At the r²SCAN level, a (10-10)-cut slab of La3RhNi2Sn3 (approximately 13 Å thick, indexed in the ordered unit cell, with Y on the outermost La sites) shows a WF of 3.2 eV.

According to GGA-PBEsol, the point defect Cu_Ir (4-fold site) in Mg2MnIr5B2 (No. 127) (1/20 substitution) (remark: not the ground state) has a substitution energy of 1.1 eV.

At the GGA-PBEsol level, the (1 0 0) facet of ZrTiSi2 (No. 31) (t_film = 7.4 Å) shows a mean nearest-neighbour distance of 2.488 angstrom, a distance between the top and bottom atomic planes of the slab of 5.705 angstrom and a minimum distance between any two atoms of 2.374 angstrom.

According to TM, the (1 0 0) facet of Sc2Co2Si (No. 71) (t_film = 7.5 Å) has a mean density of states in a window of roughly ±0.2 eV centred on EF of 0.945 states/eV per atom.

At the HSE level, YWN3 (No. 6) shows a calculated largest gap near EF of 1.914 eV and a calculated occupied-unoccupied gap of 1.914 eV.

At the r²SCAN level, the point defect Ru_Sn in Cu2SnTe3 (No. 8) (1/5 substitution) shows a cell length a of 7.410 angstrom, a lattice parameter b of 12.85 angstrom, a c-axis lattice parameter of 4.334 angstrom, a ⟨dNN⟩ (dopant site, 4-fold coordination) of 2.548 angstrom and a per-atom volume change ΔV/V0 of -2.733 %.

At the GGA-PBEsol level, GaAl3As2Sb2 (Pm) shows a hole effective mass mh* harmonically averaged over directions of 0.301 m_e, a Voigt–Reuss–Hill shear modulus of 34.26 GPa, a Young's modulus E in the Hill approximation of 86.69 GPa, a VRH Poisson's ratio of 0.265, an empirical Vickers hardness estimate of 5.173 GPa and a speed of sound (longitudinal, polycrystalline) of 4.949 km s⁻¹.

At the r²SCAN level, ZrPdAg (No. 194) shows a mean density of states in a window of roughly ±0.2 eV centred on EF of 0.665 states/eV per atom.